{"formula": "Be4MgSSe4", "sg": "I-4m2, tetragonal", "xc": "GGA-PBEsol", "formation energy from the elements [eV/atom]": -0.89}
{"formula": "In2KClBr2", "sg": "I4/mmm, tetragonal", "xc": "GGA-PBEsol", "Debye characteristic temperature from elastic data [K]": 139.2}